Computed values

When O(ads) on Ru(0001) precovered with acac (C5H7O2) at 1.9 ligands/nm² (1.59 nm² cell, acac: acetylacetonate) is calculated with r2SCAN+rVV10//rev-vdW-DF2 (remark: the same calculation in rev-vdW-DF2 missed its lab check on clean surfaces; the clean surface's cell may differ in width), the adsorption energy penalty vs. the clean surface (positive = weaker binding) is 0.20 eV.
When CH3OH adsorbed on the Mo(110) surface at an ethylbenzene precoverage of 1.7 nm⁻² (1.75 nm² cell, PhEt: ethylbenzene) is calculated with rev-vdW-DF2 (remark: this method missed its lab check on clean surfaces; the search may have missed a lower arrangement of the layer; the clean surface's cell may differ in width), the adsorption energy penalty vs. the clean surface (positive = weaker binding) is 0.22 eV.
We ran RPBE//rev-vdW-DF2 on RhH(PF3)4 on Rh(111) with 5.1 preadsorbed P atoms per nm² (slab area 1.57 × 10⁻¹⁴ cm² per cell) (remark: the same calculation in rev-vdW-DF2 missed its lab check on clean surfaces; it binds differently on the clean surface) and found that its adsorption energy penalty vs. the clean surface (positive = weaker binding) is -1.11 eV.
When SiCl3 adsorbed on Si-terminated tetragonal MoSi2(112) precovered with 7.3 N per nm² (1.24 nm² cell) is calculated with rev-vdW-DF2 (remark: this method missed its lab check on clean surfaces; the surface itself rearranges; the layer rearranges into a lower form than its reference; an adsorbed state may be short-lived; may include a further rebuilding of the surface), the adsorption energy penalty vs. the clean surface (positive = weaker binding) is 0.42 eV.
We ran RPBE//rev-vdW-DF2 on H(ads) on Ir(111) precovered with acac (C5H7O2) at 1.9 ligands/nm² (1.61 nm² cell, acac: acetylacetonate) (remark: the same calculation in rev-vdW-DF2 missed its lab check on clean surfaces; the clean surface's cell may differ in width) and found that its adsorption energy penalty vs. the clean surface (positive = weaker binding) is 0.01 eV.
We ran RPBE//rev-vdW-DF2 on Co(tmeda)Cl adsorbed on Co/Si-terminated CoSi(100) precovered with 15.4 Si per nm² (1.56 nm² cell, tmeda: tetramethylethylenediamine) (remark: the same calculation in rev-vdW-DF2 missed its lab check on clean surfaces; the surface itself rearranges; an adsorbed state may be short-lived; the layer is metastable; it binds differently on the clean surface) and found that its adsorption energy penalty vs. the clean surface (positive = weaker binding) is 0.01 eV.
When the Ni(CO)4/NiAl(110) adsorption system (Al/Ni-terminated, 12.8 Al/nm² preadsorbed) (slab area 0.94 × 10⁻¹⁴ cm² per cell) is calculated with rev-vdW-DF2 (remark: this method missed its lab check on clean surfaces; the surface itself rearranges; an adsorbed state may be short-lived; it binds differently on the clean surface), the adsorption energy penalty vs. the clean surface (positive = weaker binding) is -0.26 eV.
When Al(CH3)3 adsorbed on Al-terminated θ-CuAl2(001) precovered with 2.2 dmap per nm² (1.83 nm² cell, dmap: 1-dimethylamino-2-propoxide) is calculated with rev-vdW-DF2 (remark: this method missed its lab check on clean surfaces; the surface itself rearranges; the clean surface's cell may differ in width; it binds differently on the clean surface), the adsorption energy penalty vs. the clean surface (positive = weaker binding) is -0.14 eV.
We ran RPBE//rev-vdW-DF2 on Al(CH3)3 on Al-terminated RuAl(100) with a preadsorbed CH3 density of 6.5 × 10¹⁴ cm⁻² (slab area 1.07 × 10⁻¹⁴ cm² per cell) (remark: the same calculation in rev-vdW-DF2 missed its lab check on clean surfaces; it binds differently on the clean surface) and found that its adsorption energy penalty vs. the clean surface (positive = weaker binding) is 1.08 eV.
When adsorbed Si3H8 on Si-terminated TaSi2(10-12) carrying 9.2 pre-adsorbed Cl per nm² (slab area 1.53 × 10⁻¹⁴ cm² per cell) is calculated with RPBE//rev-vdW-DF2 (remark: the same calculation in rev-vdW-DF2 missed its lab check on clean surfaces; the surface itself rearranges; it may split as it lands; an adsorbed state may be short-lived; may include a further rebuilding of the surface; the layer is metastable; it binds differently on the clean surface), the adsorption energy penalty vs. the clean surface (positive = weaker binding) is 0.33 eV.